| Formula | Symmetry | Case | Method | Remark | Result |
|---|---|---|---|---|---|
| CuTlO2 | P63/mmc | - | PW91 | doubtful | density of states within about 0.2 eV of the Fermi level 0.342 states/eV per atom |
| Sc6RhTe2 | P-62m, #189 | - | PBEsol | - | density of states within about 0.2 eV of the Fermi level 1.119 states/eV per atom |
| CoNi3Al4 | Im-3m, #229 | +0.5% biaxial strain in the (001) plane | PBEsol | - | volume 12 Å³ per atom |
| CuAsPCl | P3m1 | - | PBE+D3(BJ) | - | elastic constant C33 57.52 GPa; elastic constant C44 13.59 GPa; Poisson's ratio (Hill average) 0.334 |
| ordered Na0.75Li0.25Br | P-43m, #215 | - | PBE | - | shear modulus (Hill average) 3.48 GPa; Young's modulus (Hill average) 9.69 GPa; elastic constant C11 17.48 GPa; elastic constant C12 13.83 GPa; elastic constant C44 5.34 GPa |
| Ag2SnBr4Cl2 | I4/mmm, #139 | - | AM05 | - | formation energy -0.4 eV per atom |
| ordered MoSe1.5Te0.5 | Pmm2, #25 | -0.75% biaxial strain in the (010) plane | PBE+D3(BJ) | - | longest distance from Se to its first shell of neighbours 2.537 Å; strain normal to the (010) plane 0.346 % |
| V4C | Pm-3m, #221 | - | PBE | - | density of states within about 0.2 eV of the Fermi level 1.274 states/eV per atom |
| ordered Sn0.5Ge0.5Se2 | P2/m, #10 | +3% biaxial strain in the (100) plane, other dimensions held | PBE+D3(BJ) | - | mean in-plane stress, positive in tension 3.720 GPa |
| Ca2Hg3Ge | R-3m, #166 | +1% uniaxial strain along [11-20] | PBE | - | mean transverse strain -0.372 % |
| BaPbSn2O6 | P4/mmm, #123 | on the lattice of BaPbTi2O6 | MS2 | - | computed smallest direct gap 3.953 eV |
| ordered Ga0.8Al0.2As | I-4m2, #119 | - | PBE | - | lowest optical phonon at the zone centre (negative if imaginary) 58.41 cm⁻¹ |
| Ga6PN5 | P31m, #157 | +0.5% biaxial strain in the (0001) plane | r2SCAN | - | mean electronic relative permittivity 6.428 |
| ZnGeSe2 | P4mm, #99 | on the lattice of SnGeSe2 | r2SCAN+rVV10 | - | density of states within about 0.2 eV of the Fermi level 0.181 states/eV per atom; mean Fermi velocity 5.254 10⁵ m/s |
| ordered Zr0.5Hf0.5O2 | P-4m2, #115 | at 3 GPa | r2SCAN | doubtful | hole mass (harmonic mean over directions) 1.652 m_e |
| RbGaH4 | I-4m2 | - | MACE-MPA-0 (machine-learned potential) | - | volume 18 Å³ per atom |